Simulation summary

ZrSc2Pt3Pd3In3 (Imm2) by GAM (remark: doubtful: the cell and its end members may not have kept one structure) => excess enthalpy over a mechanical mixture of F-43m ScPtPdIn and F-43m ZrPtPdIn 1.537 meV/atom
Zr2ScPt3Pd3In3 (Imm2) by GGA-PBEsol (remark: doubtful: the cell and its end members may not have kept one structure) => excess enthalpy over a mechanical mixture of F-43m ScPtPdIn and F-43m ZrPtPdIn 0.042 meV/atom